DFT results

non-crystalline HfO2 with 6.7 surface OH groups per square nanometer, reaction [C2H2N3]* + HfCp(NMe2)3 → NMe2* + [C2H2N3]Hf(C5H5)(NMe2)2* (HfCp(NMe2)3 = (cyclopentadienyl)tris(dimethylamido)hafnium) at a full inhibitor layer of 1,2,4-triazole (bound by triazole + OH* → C2H2N3* + H2O; 4.2 per nm²), in-plane cell area 1.19 nm², pressure of the gas 10 Pa
functional: transition-state theory on rev-vdW-DF2//r2SCAN+rVV10
remark: not checked against measurements; an unconfirmed saddle; one patch of a glass that a learned potential made; with estimated vibrations
Arrhenius activation energy of the reaction from the adsorbed state (250 °C): 2.05 eV
log10 of the rate constant of the reaction from the adsorbed state in s⁻¹ (250 °C): -6.6
log10 of the reverse rate constant in s⁻¹ (250 °C): -2.1
log10 of the forward rate per site in s⁻¹, ignoring the reverse reaction (250 °C): -19.7